{"formula": "C8H16CuN4O2", "sg": "P-1", "xc": "r2SCAN+rVV10", "mean Bader basin volume V_Bader of N [Å³]": 13.1, "mean Bader basin volume V_Bader of H [Å³]": 6.2, "mean Bader basin volume V_Bader of Cu [Å³]": 11.8, "mean Bader basin volume V_Bader of C [Å³]": 7.8, "mean Bader basin volume V_Bader of O [Å³]": 18.5}
{"formula": "Y4FeGa6Ge6", "sg": "Im-3m", "xc": "DFT-r2SCAN", "mean Bader basin volume V_Bader of Y [Å³]": 15.3, "mean Bader basin volume V_Bader of Fe [Å³]": 13.6, "mean Bader basin volume V_Bader of Ga [Å³]": 18.6, "mean Bader basin volume V_Bader of Ge [Å³]": 21.9}
{"formula": "K2U2VSe6", "sg": "C2/m", "xc": "r2SCAN+rVV10", "mean Bader basin volume V_Bader of K [Å³]": 22.1, "mean Bader basin volume V_Bader of U [Å³]": 20.8, "mean Bader basin volume V_Bader of V [Å³]": 12.5, "mean Bader basin volume V_Bader of Se [Å³]": 36.5}
{"formula": "Sc2RhPt5", "sg": "Pbam", "xc": "DFT-r2SCAN", "mean Bader basin volume V_Bader of Sc [Å³]": 9.1, "mean Bader basin volume V_Bader of Rh [Å³]": 15.9, "mean Bader basin volume V_Bader of Pt [Å³]": 18.1}